Calculated properties

Q: What does MACE-MPA-0 (machine-learned potential) give for rhombohedral CrTaN2 in R-3m, rhombohedral?
A: The C11 is 388.6 GPa, the C12 is 237.8 GPa, the C13 is 247.8 GPa, the C33 is 315.7 GPa and the C44 is 105.2 GPa.

Q: What does PW91 give for tetragonal Sr2Fe2OS2F2 in I4/mmm, tetragonal (remark: doubtful: it includes the strain energy of another functional's geometry)?
A: The formation energy per atom is -2.04 eV per atom.

Task: estimate the TASK result for hexagonal Ca2H3NO6 in P-62m, hexagonal.
Answer: mh* (harmonic average over directions) 4.308 m₀

Task: estimate the LDA result for tetragonal ordered In0.75Ga0.25Se in I-42m, tetragonal (at the lattice parameters of In3GaTe4).
Answer: mean nearest-neighbour distance 2.712 angstrom and average nearest-neighbor distance at the 2-coordinate Se site 2.539 angstrom